First-principles data

* AsAuTe4 (C2/m, no. 12), (010) facet, 6.3-Å-thick slab: BLYP conduction band minimum below the vacuum level 4.5 eV
* tetragonal O3W (P4/ncc, no. 130), Ru replacing W (RuW), 1-in-8 replacement: r2SCAN (remark: doubtful: the moment doesn't fit the electron count, so bands are partly filled on this k-mesh) net spin magnetic moment per cell 1.778 μ_B, largest local spin magnetic moment μ_spin 0.788 μ_B
* AsB3N2 (R32, no. 155): HSE06+D3(BJ) formation energy per atom -0.5 eV/atom
* Rb2MgMnF6 (Fm-3m), In substituting for Mg, 1 in 4: vdW-DF (remark: doubtful: it includes the strain energy of another functional's geometry) substitution energy 5.1 eV
* ClHLi2 (R-3m, no. 166): r2SCAN unit-cell edge length a 3.348 Å, c 16.03 Å, ρ_calc 1.611 g/cc, mean nearest-neighbour distance 2.307 Å, shortest interatomic distance 2.260 Å
* Ga4N3P, (11-20) surface slab, thickness t ≈ 8 Å (ordered-cell indices), As substitution at the outermost P sites: BEEF-vdW IP 5.1 eV
* Ba2CI2N2 (C2/m, no. 12): PET-OMAD-S (machine-learned potential) Voigt–Reuss–Hill shear modulus 8.12 GPa, Young's modulus (Voigt–Reuss–Hill average) 22.25 GPa, νH 0.370, isotropic aggregate VP 2.903 km/s, polycrystalline transverse sound velocity 1.318 km/s, θD from the mean sound velocity 144.2 K
* titanium zirconium cobalt silicide TiZrCoSi2 (F222, no. 22): N12 average volume per atom 15 Å^3/atom
* SrAg5Se4 (Immm): HSE06 DOS within ~0.4 eV of EF 0.341 states/eV per atom
* scandium zirconium cobalt silicide ScZrCoSi2 (C2/m, no. 12), neutral Zr vacancy (VZr), 30 atoms per supercell, pure elements as reference: PBEsol defect formation energy 4.2 eV
* intermetallic RuIrCo4 (Amm2, no. 38): r2SCAN total magnetic moment per atom 1.2 Bohr magnetons per atom
* intermetallic La2Ag3InAl4 (P-4m2, no. 115), Li replacing Ag (LiAg) (5-fold site), 1-in-12 replacement: HSE06 substitution energy 0.7 eV
* Ga3P2As (C2/m), (100) surface, 11.8 Å film: r2SCAN+rVV10 IP 4.9 eV
* Al5GaP3Sb3 (Pmm2, no. 25): LAK hole effective mass (harmonic mean over directions) 0.270 m_0
* InGa3P3As (Pm): PBEsol+D3(BJ) effective mass of electrons 0.09 m_0
* silver copper sulfide AgCuS (Pnma, no. 62), (100) facet, 15.9-Å-thick slab: r2SCAN IP 3.4 eV
* intermetallic CrIr2Rh (I4/mmm, no. 139), neutral Cr vacancy (VCr), 32-atom supercell: PBEsol DOS within ~0.4 eV of EF 1.052 states/eV per atom, spin polarization around the Fermi energy 11.27 %, net spin magnetic moment per cell 5.983 μ_B, largest local spin magnetic moment μ_spin 1.190 μ_B
* lanthanum tantalum oxide La3TaO7 (P-1, no. 2): HSE06 computed largest energy gap near the Fermi level 5.229 eV, computed E_LUMO − E_HOMO 5.229 eV; vs experimental value: La3TaO7 (orthorhombic weberite, Cmcm): band gap = 4.6 eV
* ClHgI2 (P1, no. 1), Se replacing I (SeI) (site 3 of 4), 1-in-16 replacement: r2SCAN+D4 computed largest energy gap near the Fermi level 0.958 eV, computed E_LUMO − E_HOMO 0.838 eV
* LiNiO4P (Cmcm, no. 63), Sb replacing P (SbP), 1-in-6 replacement: PBEsol (remark: doubtful: two programs disagree under PBEsol) substitution energy 5.2 eV
* zirconium silicide ZrSi2 (C2/c, no. 15), Na replacing Zr (NaZr), 1-in-10 replacement: r2SCAN DOS within ~0.4 eV of EF 0.205 states/eV per atom
* intermetallic YFeAl4 (Pmma, no. 51), (001) facet, 20.0-Å-thick slab: mBEEF workfunction 3.7 eV
* intermetallic TiNbMo (P3m1, no. 156), (11-20) facet, 6.7-Å-thick slab: HSE03+SOC computed energy band gap 0.0 eV
* calcium platinum silicide CaPtSi (P213, no. 198), (001) facet, 9.5-Å-thick slab: rMS-RPBEl workfunction 3.6 eV